Simulation summary

In experiments on Pd (Fm-3m), the bulk modulus is 187 GPa (fcc, 298 K, annealed).
Q: What does r²SCAN+rVV10 give for Pd (Fm3̄m, No. 225)?
A: The compression modulus is 196 GPa.

When CdTe (F-43m) is measured, the bulk modulus is 42.4 GPa (cubic, 298 K).
Task: estimate the PBE+D3(BJ) result for zinc-blende CdTe (F4̄3m, No. 216).
Answer: compression modulus 41 GPa

Q: What does PET-OMat-S (machine-learned potential) give for MnCrCdO₄ (C2/c, No. 15)?
A: The compression modulus is 144 GPa.

Q: What does SevenNet-l3i5 (machine-learned potential) give for ordered Mg₀.₅Zn₀.₅Te (P3m1, No. 156)?
A: The compression modulus is 38 GPa.

Q: What does PBEsol give for L1₂-ordered AgPt₃?
A: The compression modulus is 240 GPa.

Q: What does PET-OMAD-S (machine-learned potential) give for ordered Ga₀.₅Al₀.₅P (R3m, No. 160)?
A: The compression modulus is 74 GPa.

Experimentally, TiN (Fm-3m) has a bulk modulus of 325 GPa (cubic).
Task: estimate the PBE result for rock-salt TiN (Fm3̄m, No. 225).
Answer: compression modulus 276 GPa

Task: estimate the PET-OMAD-S (machine-learned potential) result for TaTiSi₂ (Pmm2, No. 25) (remark: doubtful: it relaxed to a cell whose proportions differ from the given one's by over 8%).
Answer: compression modulus 160 GPa